| formula | system | functional | remark | average reaction energy from zero to this coverage [eV] |
|---|---|---|---|---|
| hydroxylated monoclinic HfO₂(001), with 7.6 bridging OH per nm², after replacing 3.8 OH per nm² by F | reaction OH(surface) + 1/2 F2(g) → F(surface) + 1/2 O2(g) + 1/2 H2(g), surface area of 1.05 nm² per cell | r2SCAN+rVV10 | not checked against measurements | -0.78 |